PBEsol gives FrCsAgAlCl6 (space group F-43m) an arithmetic mean of the Voigt and Reuss shear moduli of 11.74 GPa, a Hill-averaged Young's modulus of 31.52 GPa, an elastic modulus C11 of 44.67 GPa, an elastic modulus C12 of 27.79 GPa and an elastic modulus C44 of 14.64 GPa.